Calculated properties

1. ScIr2Zn (P4/mmm): DFT (r2SCAN) unscreened free-carrier plasma energy ħω_p 6.22 eV, minimum unscreened plasma energy over polarizations 5.94 eV, position of the lowest plasmon resonance 13.42 eV, α_s (opaque sample) 43 %, daylight transmission at 10 nm thickness 23 %, width of the hyperbolic frequency range 0.00 eV
2. CuMnAu2O6 (C2/c, No. 15): hybrid DFT (HSE06) maximum magnitude of the atomic-sphere moment μ(Mn) 3.25 μ_B, maximum magnitude of the atomic-sphere moment μ(Cu) 0.98 μ_B, maximum magnitude of the atomic-sphere moment μ(O) 0.13 μ_B
3. ThBC (P4_122, No. 91): DFT (r2SCAN) elastic tensor component C11 224 GPa, elastic tensor component C12 128 GPa, elastic tensor component C13 46.7 GPa, elastic tensor component C33 315 GPa, elastic tensor component C44 61.8 GPa, elastic tensor component C66 107 GPa
4. SrLa3Sb3 (P2_13, No. 198), Sb-121 Mossbauer data: r²SCAN+rVV10 Sb isomer shift δ (vs. InSb) 1.30 mm/s, Sb quadrupole interaction eQV_zz -3.05 mm/s, EFG tensor eigenvalue V_zz for Sb 6.96 ×10²¹ V/m², antimony electric field gradient (EFG) asymmetry parameter 0.14
5. YbAg2Si2 (I4/mmm, No. 139): DFT (r2SCAN) CIELAB lightness 71, redness (a*) 0.00, b* (CIELAB color) 3, chroma (C*_ab) 3
6. C4H17N2O12P3Zn2 (Pc, No. 7): r²SCAN+rVV10 shifted to the HSE06 gap static index of refraction (electronic only) 1.57, electronic contribution to the dielectric constant 2.47, RI at 589 nm 1.58, double refraction at long wavelengths 0.024, birefringence at a wavelength of 589 nm 0.025, Abbe number (ν_d) 79
7. CeYbSe3 (Cmcm, No. 63): r²SCAN+rVV10 density of states at the Fermi level 1.63 per eV per atom
8. FePd4Cu3 (P4/mmm, No. 123): DFT (r2SCAN) elastic tensor component C11 281 GPa, elastic tensor component C12 79.9 GPa, elastic tensor component C13 167 GPa, elastic tensor component C33 191 GPa, elastic tensor component C44 107 GPa, elastic tensor component C66 26.2 GPa